First-principles data

| Compound | Space group | System | Theory | Remark | Formation energy [eV/atom] |
|---|---|---|---|---|---|
| AsAuSe | P2<sub>1</sub>/m | - | HSE06 | doubtful: it includes the strain energy of another functional's geometry | 0.11 |
| CoGe<sub>2</sub> | I4/mmm | - | LDA | doubtful: it includes the strain energy of another functional's geometry | 0.13 |
| Au<sub>6</sub>GeSr<sub>2</sub> | Fm-3m | - | PBEsol | - | -0.46 |
| orthorhombic Ta₆MoW₄Ru | No. 44 | - | SevenNet-l3i5 (machine-learned potential) | - | -0.20 |
| PbMg2ZnTe4 | Pmm2 | - | PBEsol | - | -0.50 |
| La<sub>5</sub>S<sub>8</sub>Zn | I-4 | - | LDA | doubtful: it includes the strain energy of another functional's geometry | -2.02 |
| Ni<sub>7</sub>Ta | C2/m | spins ferromagnetic | PBEsol | - | -0.18 |
| KNaSe | P4/nmm | - | HSE06 | doubtful: it includes the strain energy of another functional's geometry | -1.21 |
| CoMnPd<sub>2</sub> | I4/mmm | - | HSE06 | doubtful: it includes the strain energy of another functional's geometry | -0.44 |
| In<sub>4</sub>O<sub>8</sub>Si | C2/m | - | PBEsol | - | -1.76 |
| C<sub>3</sub>Y<sub>4</sub> | I-43d | - | LDA | doubtful: it includes the strain energy of another functional's geometry | -0.30 |
| Ba2CoZnO2S2 | P3m1 | - | WC | - | -1.60 |